- non-crystalline Ga-Zn oxide of metal composition Ga:Zn = 1:5, Zn atom (bonded to 4 O; 2.92 Å from the defect) at an O vacancy holding one H (charge +1; as H on metal; the missing O was bonded to 5 Zn; nearest metals Zn at 2.1 Å, Zn at 2.1 Å, Zn at 2.4 Å, Zn at 2.4 Å and Zn at 2.8 Å): r²SCAN (remark: such values missed their lab check; a learned potential made the glass) ⁶⁷Zn quadrupolar coupling constant C_Q 35.2 MHz, asymmetry parameter of the nuclear quadrupole interaction 0.24